{"formula": "AgCuF₃", "sg": "Pnma", "xc": "HSE", "magnetic moment [μB/atom]": 0.20}
{"formula": "Rb₂RhCo₂S₄", "sg": "Fmmm", "xc": "LDA", "magnetic moment [μB/atom]": 0.33}